Within DFT (PBEsol), Zr2NbRu3Si3 (space group Amm2) (-1% uniaxial strain along [010]) is found to have a maximum distance from Zr to its first-shell neighbors of 3.034 angstrom and a mean lateral strain ε_lat of 0.337 %. Within DFT (PBE), orthorhombic ordered Zr0.5Hf0.5N (space group Pmmn, no. 59) (uniaxial strain ∥ [010]: -1.5%) is found to have a maximum distance from Zr to its first-shell neighbors of 2.304 angstrom and a mean lateral strain ε_lat of 0.283 %. orthorhombic ZrVW (space group Imma, no. 74) (-1.2% biaxial strain parallel to (010)) was studied in DFT (PBE), where its maximum distance from Zr to its first-shell neighbors equals 3.273 angstrom and its out-of-plane strain ε⊥ for the (010) orientation equals 1.418 %. Within PBE+D3(BJ), triclinic ordered ZrBr1.5Cl2.5 (space group P1, no. 1) is found to have a maximum distance from Zr to its first-shell neighbors of 2.821 angstrom. orthorhombic Zr3GeO8 (space group Pmmm, no. 47) (uniaxial strain ∥ [010]: +1%) was studied in r2SCAN meta-GGA, where its maximum distance from Zr to its first-shell neighbors equals 2.169 angstrom and its mean lateral strain ε_lat equals -0.159 %. HfZrTi2O8 (space group Cmm2) (+0.5% uniaxial strain along [100]) was studied in r2SCAN meta-GGA, where its maximum distance from Zr to its first-shell neighbors equals 2.100 angstrom and its mean lateral strain ε_lat equals -0.062 %. Within DFT (PBE), Pb2ZrTiO6 (space group Imm2) is found to have a maximum distance from Zr to its first-shell neighbors of 2.267 angstrom. monoclinic ZrTa4C5 (space group C2/m, no. 12) (+1.6% biaxial strain parallel to (001)) was studied in r2SCAN meta-GGA, where its maximum distance from Zr to its first-shell neighbors equals 2.334 angstrom and its out-of-plane strain ε⊥ for the (001) orientation equals -0.789 %. Within DFT (PBEsol), orthorhombic ordered Zr0.5Ti0.5O2 (space group Pmma, no. 51) (-3% biaxial strain parallel to (001)) is found to have a maximum distance from Zr to its first-shell neighbors of 2.217 angstrom and an out-of-plane strain ε⊥ for the (001) orientation of 4.302 %. Within DFT (PBE), monoclinic HfZrTi2Si8 (space group Cm, no. 8) (at p = 4 GPa) is found to have a maximum distance from Zr to its first-shell neighbors of 2.983 angstrom and a volume change of -2.916 %. Within r2SCAN meta-GGA, orthorhombic ordered Hf0.75Zr0.25O2 (space group Cmmm, no. 65) is found to have a maximum distance from Zr to its first-shell neighbors of 2.200 angstrom. Within DFT (PBEsol), orthorhombic HfZrW2Mo2 (space group Imm2, no. 44) (+0.75% biaxial strain parallel to (001)) is found to have a maximum distance from Zr to its first-shell neighbors of 3.280 angstrom and an out-of-plane strain ε⊥ for the (001) orientation of -0.809 %. orthorhombic HfZrNbN3 (space group Imm2, no. 44) was studied in DFT (PBE), where its maximum distance from Zr to its first-shell neighbors equals 2.313 angstrom. orthorhombic PbZrO3 (space group Amm2, no. 38) (+1.6% biaxial strain parallel to (010)) was studied in r2SCAN meta-GGA, where its maximum distance from Zr to its first-shell neighbors equals 2.227 angstrom and its out-of-plane strain ε⊥ for the (010) orientation equals -1.199 %. Co4HfZrSi4 (space group C2/m) (-0.75% biaxial strain in the (100) plane) was studied in DFT (PBE), where its maximum distance from Zr to its first-shell neighbors equals 3.056 angstrom and its out-of-plane strain ε⊥ for the (100) orientation equals 0.562 %. orthorhombic HfZr2Ni3 (space group Amm2, no. 38) was studied in DFT (PBE), where its maximum distance from Zr to its first-shell neighbors equals 2.765 angstrom.